NbLa₃O₄Se₂F₂ in Pnma; DFT-HSE06; theoretical smallest direct gap: 2.66 eV; bandgap calculated with spin–orbit coupling (SOC): 2.60 eV
PuSeI in Pmmn; DFT-HSE06; theoretical smallest direct gap: 2.11 eV
AmFeTeO₆ in P-31c; r2SCAN+U; theoretical smallest direct gap: 0.56 eV; bandgap calculated with spin–orbit coupling (SOC): 0.35 eV
Ni₃B₂O₆ in Pnnm; GW (G0W0 from r2SCAN); theoretical smallest direct gap: 4.89 eV; bandgap calculated with spin–orbit coupling (SOC): 4.78 eV; quasiparticle weight at the valence band maximum: 0.72; Z_CBM: 0.67
Fe₅WP₆O₂₄ in P1; DFT-HSE06; theoretical smallest direct gap: 1.95 eV
rubidium promethium actinium selenide Rb₃Pm₂AcSe₆ in C2/m; r2SCAN+rVV10 (remark: 4f levels left out); theoretical smallest direct gap: 2.69 eV; bandgap calculated with spin–orbit coupling (SOC): 2.24 eV; theoretical minimum vertical band gap in the presence of SOC: 2.62 eV
C₁₄H₉CuN₆S in P-1; DFT-HSE06; theoretical smallest direct gap: 1.62 eV; bandgap calculated with spin–orbit coupling (SOC): 1.62 eV
rubidium copper mercury chloride Rb₂Cu₂HgCl₆ in C2/m; DFT-HSE06; theoretical smallest direct gap: 1.54 eV; bandgap calculated with spin–orbit coupling (SOC): 1.53 eV; theoretical minimum vertical band gap in the presence of SOC: 1.53 eV
rubidium potassium gold phosphide RbK₄AuP₂ in P6₃/mmc; DFT-HSE06; theoretical smallest direct gap: 1.26 eV; bandgap calculated with spin–orbit coupling (SOC): 1.21 eV; theoretical minimum vertical band gap in the presence of SOC: 1.21 eV
barium gadolinium telluride BaGd₂Te₄ in Pnma; DFT-HSE06; theoretical smallest direct gap: 1.39 eV; bandgap calculated with spin–orbit coupling (SOC): 1.20 eV
sodium silver gold chloride NaAg₂AuCl₈ in P2/m; DFT-HSE06; theoretical smallest direct gap: 1.69 eV; bandgap calculated with spin–orbit coupling (SOC): 1.62 eV
C20H20F4N8O10 in P-1; DFT-HSE06; theoretical smallest direct gap: 4.30 eV; bandgap calculated with spin–orbit coupling (SOC): 4.30 eV